- methylated amorphous SiO2 (a model of SiOCH), with 2.8 Si-CH3 and 1.4 OH per nm², (diethylamino)trimethylsilane adsorbed, 1.45 nm² cell, gas at 10 Pa: transition-state theory on rev-vdW-DF2//r²SCAN+rVV10 (remark: not checked against measurements; one patch of a glass that a learned potential made; the slab may have a lower form) base-10 logarithm of the equilibrium fractional coverage of the intact adsorbate at 250 °C, without reactions -7.6